[DFT-LDA] orthorhombic nickel monogermanide (space group Pnma, #62) (remark: doubtful: it includes the strain energy of another functional's geometry): formation energy from the elements = -0.38 eV atom⁻¹
[MACE-MPA-0 (machine-learned potential)] V₆FeGe (space group Pm3̄, #200): formation energy from the elements = -0.24 eV atom⁻¹
[r²SCAN+D3(BJ)] Na₂La₂Zr₃O₁₀ (space group I4/mmm, #139): formation energy from the elements = -3.35 eV atom⁻¹
[r2SCAN meta-GGA] HfWC₂ (space group P4/mmm, #123): formation energy from the elements = -0.48 eV atom⁻¹
[PET-MAD-S 1.6 (machine-learned potential)] Si₃As₄ (space group P31c, #159): formation energy from the elements = 0.09 eV atom⁻¹
[DFT (PBE)] NiRu (space group P4/mmm): formation energy from the elements = 0.16 eV atom⁻¹
[DFT (PBE)] RuNiAl₂ (space group P4mm, #99): formation energy from the elements = -0.66 eV atom⁻¹
[r2SCAN meta-GGA] SiAl₇ (space group P4/mmm, #123): formation energy from the elements = 0.07 eV atom⁻¹
[DFT (PBEsol)] Mg₃CdN (space group Pm3̄m, #221): formation energy from the elements = -0.39 eV atom⁻¹
[PET-OMAD-S (machine-learned potential)] B1 indium mononitride: formation energy from the elements = 0.15 eV atom⁻¹; vs lab value: InN (P63mc): formation enthalpy -4.2 kcal/mol (298 K)
[DFT (PBE)] WHf₂SiO₈ (space group P2, #3): formation energy from the elements = -2.73 eV atom⁻¹
[SevenNet-l3i5 (machine-learned potential)] FePd₃B₂ (space group Fmm2, #42) (remark: not the ground state): formation energy from the elements = -0.12 eV atom⁻¹
[DFT (PBE)] Cs₂HgSe (space group Pm3̄m, #221): formation energy from the elements = -0.72 eV atom⁻¹
[DFT (PBE)] CaCdZnTe₃ (space group P3m1, #156): formation energy from the elements = -0.72 eV atom⁻¹
[MACE-MPA-0 (machine-learned potential)] LaYSc₂O₆ (space group P3̄m1, #164): formation energy from the elements = -3.65 eV atom⁻¹
[PET-OMat-S (machine-learned potential)] RuNi₃Ge₂Si₂ (space group Pm, #6): formation energy from the elements = -0.39 eV atom⁻¹
[DFT (PBE)] KLaHf2O6 (space group Amm2) (remark: doubtful: it includes the strain energy of another functional's geometry): formation energy from the elements = -3.34 eV atom⁻¹
[rVV10] PdO₈ICl (space group R3, #146): formation energy from the elements = 0.00 eV atom⁻¹
[DFT (PBE)] tungsten monophosphide (space group Fm3̄m, #225): formation energy from the elements = 0.39 eV atom⁻¹
[PET-OMat-S (machine-learned potential)] IrNi₄Si₁₀ (space group Immm, #71): formation energy from the elements = -0.39 eV atom⁻¹
[DFT (PBE)] Ag₂In₃ (space group P3̄m1, #164): formation energy from the elements = 0.01 eV atom⁻¹
[WC] Zr₃TiN₂ (space group Imma, #74), Ima2 order (remark: doubtful: it includes the strain energy of another functional's geometry): formation energy from the elements = -1.37 eV atom⁻¹
[DFT (PBEsol)] Al₂PSb (space group Ima2, #46): formation energy from the elements = -0.27 eV atom⁻¹
[PET-OMat-S (machine-learned potential)] Y₂PdZnSn₄ (space group P4/mmm, #123): formation energy from the elements = -0.55 eV atom⁻¹